Calculations on Al1 As3 In2 (Imm2) with r2SCAN+rVV10 yield a calculated minimum vertical band gap of 0.820 eV.
When unstrained SnS2 (CdI2 type (C6), P-3m1) is measured, the smallest direct gap is 2.88 eV (direct transition, optical absorption). Calculations on SnS2 (I4/m) (+1.5% uniaxial strain along [001], other dimensions held) with DFT (PBEsol) yield a calculated minimum vertical band gap of 0.145 eV.